Calculated properties

Task: estimate the RPBE//rev-vdW-DF2 result for the reaction CH3OH* → CH2OH* + H* on Mo(110) precovered with 2.7 CH2CHCH2 per nm² (1.12 nm² cell) (remark: any barrier to entering the layer is left out).
Answer: transition-state level on the energy profile, with the gas-phase reactant as zero 0.97 eV

Q: What does optB88-vdW//rev-vdW-DF2 give for the elementary reaction TiBr4* → TiBr3* + Br* on the Si-terminated (111) surface of C54-phase TiSi2 at a preadsorbed Cl coverage of 10.3 nm⁻² (1.36 nm² cell) (remark: the same calculation in rev-vdW-DF2 missed its lab check on clean surfaces' barriers; the layer has a lower arrangement that the search missed; the saddle has no imaginary mode on a rigid slab; the surface itself rearranges; counts from the reactant's rearranged layer; the top may be too high, as its layer is in a higher form than the reactant's; may include a further rebuilding of the surface)?
A: The transition-state level on the energy profile, with the gas-phase reactant as zero is 0.41 eV.

Task: estimate the optB88-vdW//rev-vdW-DF2 result for Rh(CH2CHCH2)3* → Rh(CH2CHCH2)2* + CH2CHCH2* on NH-precovered Rh(111) (3.8 NH/nm²) (1.57 nm² cell) (remark: the same calculation in rev-vdW-DF2 missed its lab check on clean surfaces' barriers; any barrier to entering the layer is left out; only an estimate, as no saddle converged).
Answer: transition-state level on the energy profile, with the gas-phase reactant as zero -0.60 eV

Task: estimate the RPBE//rev-vdW-DF2 result for the reaction tmeda* → CH3N(CH3)CH2CHN(CH3)CH3* + H* on Al/Co-terminated CoAl(110) (tmeda: tetramethylethylenediamine) (remark: the barrier may be too low, as DFT didn't follow the whole path).
Answer: transition-state level on the energy profile, with the gas-phase reactant as zero 0.98 eV